First-principles data

crystal  system  theory  remark  pre-reaction adsorption energy, negative when bound [eV]  energy of reaction, from isolated reactants to product [eV]
(2×1) phase of Cl-covered Si(001)  reaction SiCl2(g) + Cl* → SiCl3* (insertion in a surface bond) at a surface Si atom, 2.36 nm² simulation cell  HSE06-D3(BJ)//r2SCAN+rVV10  not checked against measurements  -0.37  -1.75